Crystal; Symmetry; Case; Functional; Remark; Result; experimental value
Be2Cd3STe4; R3m, no. 160; -; HSE06 hybrid DFT; -; atomic volume 28 Å³ per atom; -
Ti5Ir4Al; P4/mmm, no. 123; -; r²SCAN+SOC; -; mean density of states in a window of roughly ±0.2 eV centred on E_F 0.959 states/eV per atom; -
NaGeSb; P6_3mc, no. 186; -; MACE-MPA-0 (machine-learned potential); -; heat of formation -0.2 eV per atom; -
Ba2SbBr; P4/mmm, no. 123; -; HSE06 hybrid DFT; doubtful; calculated electronic band gap 0.3 eV; -
Ba2IrAgC; P4/mmm, no. 123; -; r2SCAN meta-GGA; -; "length of lattice vector a 5.878 Å; unit cell dimension c 3.859 Å; ρ 7.308 g/cm3; average nearest-neighbour interatomic distance 2.651 Å"; -
Bi2O2S; Pnnm, no. 58; uniaxial [001] strain of +1%; r2SCAN meta-GGA; -; atomic volume 18 Å³ per atom; -
BaMgAsF; P4/nmm; -; DFT (PBEsol); doubtful; phonon thermal conductivity along the c-axis at 300 K 2.566 W m-1 K-1; -
Ta2W4Mo; R-3m, no. 166; ε = +1.6% along [0001], all other strain components zero; PET-MAD-S 1.6 (machine-learned potential); -; "strain energy per atom 4.241 meV per atom; uniaxial tensile stress (negative in compression) 5.050 GPa"; -
NaBaAs; P6_3/mmc, no. 194; -; sX-LDA; doubtful: the gap is so narrow that the bands may be crossed or inverted; calculated electronic band gap 0.1 eV; -
SrMgZn5; I-4m2, no. 119; -; r2SCAN meta-GGA; -; intrinsic resistivity at 300 K 21 μΩ-cm; -
ScZrCoZn; P4mm, no. 99; strained +4.5% in shear between [001] and [100]; r2SCAN meta-GGA; doubtful: two programs disagree under PBEsol; net spin moment 0.2 μB per atom; -
TiVSn2O8; Immm, no. 71; -; r²SCAN+D3(BJ)-ATM; -; net spin moment 0.1 μB per atom; -
SrLi2GeS2Se2; C2, no. 5; +1% (001) biaxial strain; rev-vdW-DF2; -; atomic volume 23 Å³ per atom; -
Sr2RuAuSi2; P-4m2, no. 115; -; DFT-LDA; -; mean density of states in a window of roughly ±0.2 eV centred on E_F 0.411 states/eV per atom; -
Na3LuBr6; R3, no. 146; cell parameters taken from Na3LuCl6; PET-MAD-S 1.6+D3(BJ) (machine-learned potential); -; lowest optical-branch frequency at the BZ center (negative for an imaginary mode) 56.66 1/cm; -
W3NbGeSi7; P4mm, no. 99; -; vdW-DF3-opt2; -; heat of formation -0.3 eV per atom; -
W2NbVTe8; Imm2, no. 44; -; rVV10; -; heat of formation -0.1 eV per atom; -
KSnS3; P-1, no. 2; -1.5% (001) biaxial strain; DFT (PBEsol); without LO-TO splitting; highest-frequency Γ mode without LO–TO splitting 461 1/cm; -
InTaO4; C2/m, no. 12; uniaxial [010] strain of +0.75%; DFT (PBEsol); -; "lowest optical-branch frequency at the BZ center (negative for an imaginary mode) 63.70 1/cm; ε_∞ (isotropic average) 4.279; orientationally averaged refractive index in the long-wavelength limit 2.069"; -
HfIrCo4; F-43m; -; vdW-DF-cx; -; calculated electronic band gap 0.0 eV; -
HgScAu2Si2; P-6m2; +3% biaxial strain in the (0001) plane; HLE17; -; mean density of states in a window of roughly ±0.2 eV centred on E_F 0.331 states/eV per atom; -
LaInCu2O4; P-3m1, no. 164; -; DFT (PBEsol); -; "hole conductivity effective mass (directional harmonic mean) 1.895 m0; modulus of rigidity (Hill average) 23.07 GPa; polycrystalline Young's modulus (Hill) 64.76 GPa; elastic stiffness coefficient c11 142.6 GPa; elastic stiffness coefficient c12 77.50 GPa"; -
Pd2AuAgSn; P3m1, no. 156; -; MACE-MPA-0 (machine-learned potential); -; "elastic stiffness coefficient c44 18.78 GPa; ν_H 0.383; v_L (polycrystal) 3.320 km s⁻¹; aggregate shear-wave velocity V_S 1.448 km s⁻¹; elastic-constant Debye temperature T_D 180.6 K"; -
Sn3N4; R-3m, no. 166; -; DFT-LDA; -; atomic volume 13 Å³ per atom; -
LiLuAg; P-62m, no. 189; -; r²SCAN+SOC; -; heat of formation -0.2 eV per atom; -
Sr2Ga2Al2TeS7; Cm, no. 8; uniaxial [100] strain of +2.4%; DFT (PBEsol); without LO-TO splitting; highest-frequency Γ mode without LO–TO splitting 456 1/cm; -
ZrTiV2N2; Pm; -; r²SCAN-L; -; mean density of states in a window of roughly ±0.2 eV centred on E_F 0.544 states/eV per atom; -
Cr2Co; Fd-3m, no. 227; -; DFT (PBEsol); without LO-TO splitting; highest-frequency Γ mode without LO–TO splitting 346 1/cm; -
AlN; F-43m, no. 216; P = 1.5 GPa; DD-r²SCANH; -; calculated electronic band gap 5.5 eV; AlN (zincblende, F-43m) at ambient pressure: band gap = 5.4 eV (indirect)
CaCo2BP; I4mm, no. 107; -; PET-OMat-S (machine-learned potential); -; bulk modulus B 93 GPa; -
PdPt2Sb2; R-3m; -; DFT-LDA; doubtful: it includes the strain energy of another functional's geometry; heat of formation -0.4 eV per atom; -
Be2Zn2S3Se; Pm, no. 6; -; DFT (PBEsol); -; "aggregate shear-wave velocity V_S 3.319 km s⁻¹; elastic-constant Debye temperature T_D 425.8 K"; -